α-quartz silica [P3221] by DFT-r2SCAN (remark: doubtful: it includes the strain energy of another functional's geometry) -> relative total energy (Pna21 phase taken as zero) -5.14 meV per atom
ZnCl2 [P42/nmc] by DFT (LDA) -> relative total energy (Pna21 phase taken as zero) -5.41 meV per atom